DFT results

Q: What does DFT (LDA) give for a neutral fluorine monovacancy (V$_{\mathrm{F}}$) in sodium hexafluorostannate (P$\bar{3}$1m) (27-atom cell)?
A: The cell spin magnetic moment is 1 μ_B and the largest on-site spin moment is 0.754 μ_B.

Q: What does r²SCAN+SOC give for a neutral niobium monovacancy (V$_{\mathrm{Nb}}$) in NbZr$_{2}$CN$_{2}$ (I4/mmm) (30-atom cell, from the pure elements) (remark: doubtful: it includes the strain energy of another functional's geometry)?
A: The energy of formation is 3.1 eV.

Task: estimate the r²SCAN+D3(BJ) result for BaSeAsPO8 (Cm).
Answer: conduction-band effective mass 0.87 mₑ

Task: estimate the PBEsol+DMFT result for NiAs-type molybdenum mononitride (P6$_{3}$/mmc).
Answer: maximum PM-phase persistent d-shell moment 0.121 μ_B, maximum instantaneous local moment of a d shell 1.660 μ_B and quasiparticle mass renormalization 1.122